Simulation summary

gas-phase reaction MnCp(CO)2(NH3) → MnCp(CO)2 + NH3 | PBE0-D3(BJ) | initial-state Mn-N bond length for the ligand that is lost: 2.073 Å | cumulative Wiberg-Mayer bond order of the leaving ligand to the remaining fragment: 0.38 | reciprocal of the compliance constant of the bond that breaks: 136 N/m | net charge on the dissociating ligand in the undissociated reactant from Bader analysis: 0.13 e | unrelaxed electronic dissociation energy: 151 kJ/mol